First-principles data

r2SCAN+rVV10 predicts that a (100)-oriented surface of BaCaPt (space group P4/nmm) (t_film = 7.1 Å) has a work function of 2.64 eV.
r²SCAN predicts that the (100) surface of MgPdGa (space group I4mm) (6.5 Å film) has a work function of 3.76 eV.
HSE gives a (110)-oriented surface of Zr2AgIn (space group P4/mmm) (t_film = 8.8 Å) a work function of 3.86 eV.
OFR2 predicts that a (100)-oriented surface of CoPTe (space group P21/c) (t_film = 11.5 Å) has a work function of 4.70 eV.
GGA-PBEsol predicts that a (100)-oriented surface of TiVAl2 (space group I4/mmm) (t_film = 7.7 Å) has a work function of 4.26 eV.
r²SCAN gives a (0001) thin film of MoPt3Pd3 (about 9 Å thick, orientation given in the ordered crystal's axes, with copper in place of the outermost palladium) a work function of 4.98 eV.
HSE predicts that a (010)-oriented surface of Mg2Ir3Zn3 (space group Amm2) (t_film = 17.8 Å) has a work function of 4.56 eV.
HISS predicts that a (100)-oriented surface of Ti4NO (space group I41md) (t_film = 10.4 Å) has a work function of 3.57 eV.